compound & symmetry & method & remark & formation energy referenced to the P-31m phases of SrTa$_{2}$O$_{6}$ and SrTa$_{2}$S$_{6}$ [meV atom⁻¹] \\
\hline
monoclinic O$_{2}$S$_{4}$SrTa$_{2}$ & C2 & MACE-MPA-0 (machine-learned potential) & doubtful: the cell and its end members may not have kept one structure & 4.020 \\